1. Ga1 Na1 O1 Se1 in P6₃/m, No. 176: G0W0 from r²SCAN calculated smallest vertical QP gap minus fundamental QP gap (G₀W₀ without e–h interaction) 0.00 eV
2. sodium tellurite in P2₁/c, No. 14: G0W0 from r²SCAN calculated smallest vertical QP gap minus fundamental QP gap (G₀W₀ without e–h interaction) 0.05 eV
3. Cs4TeS5 in P1: G0W0 from r²SCAN calculated smallest vertical QP gap minus fundamental QP gap (G₀W₀ without e–h interaction) 0.00 eV
4. Al1 Nb1 O6 Pb1 Sr1 in F-43m, No. 216: G0W0 from r²SCAN calculated smallest vertical QP gap minus fundamental QP gap (G₀W₀ without e–h interaction) 0.05 eV
5. C2 Na1 Si1 in P-3m1, No. 164: G0W0 from r²SCAN calculated smallest vertical QP gap minus fundamental QP gap (G₀W₀ without e–h interaction) 0.00 eV
6. baddeleyite-type niobium oxynitride: G0W0 from r²SCAN calculated smallest vertical QP gap minus fundamental QP gap (G₀W₀ without e–h interaction) 0.17 eV
7. Zn2SbBF4 in P212121: G0W0 from r²SCAN calculated smallest vertical QP gap minus fundamental QP gap (G₀W₀ without e–h interaction) 0.14 eV
8. rubidium iodate in R3m, No. 160: G0W0 from r²SCAN calculated smallest vertical QP gap minus fundamental QP gap (G₀W₀ without e–h interaction) 0.00 eV
9. Cs2 Nb3 O12 Tc1 in R3m, No. 160: G0W0 from r²SCAN calculated smallest vertical QP gap minus fundamental QP gap (G₀W₀ without e–h interaction) 0.00 eV
10. molybdenum trioxide in P6₃/m, No. 176: G0W0 from r²SCAN calculated smallest vertical QP gap minus fundamental QP gap (G₀W₀ without e–h interaction) 0.14 eV